Computed values

## ZrMoZn4 in F-43m
r2SCAN results
CIELAB lightness: 77
a* value: 1
CIELAB yellow-blue coordinate b*: 0.00
metric chroma C*_ab: 1

## Ag3Zn2Al in P4/mmm
r2SCAN results
CIELAB lightness: 84
a* value: -1
CIELAB yellow-blue coordinate b*: -3
metric chroma C*_ab: 3

## MgZr4Au5 in P4/mmm
r2SCAN results
CIELAB lightness: 76
a* value: 3
CIELAB yellow-blue coordinate b*: 7
metric chroma C*_ab: 8

## Pd7AuSb2 in I4/mmm
r2SCAN results
CIELAB lightness: 80
a* value: 0.00
CIELAB yellow-blue coordinate b*: 5
metric chroma C*_ab: 5

## Nb3Cr8Al in R3m
r2SCAN results
CIELAB lightness: 84
a* value: -1
CIELAB yellow-blue coordinate b*: 2
metric chroma C*_ab: 2

## La2Pt3Zn4Ga in P-4m2
r2SCAN results
CIELAB lightness: 78
a* value: 4
CIELAB yellow-blue coordinate b*: 8
metric chroma C*_ab: 9

## Ti2Ir2Cu2GaAl in P-4m2
r2SCAN results
CIELAB lightness: 76
a* value: 0.00
CIELAB yellow-blue coordinate b*: 8
metric chroma C*_ab: 8

## HfCo2Si2 in I4/mmm
r2SCAN results
CIELAB lightness: 73
a* value: 1
CIELAB yellow-blue coordinate b*: 4
metric chroma C*_ab: 4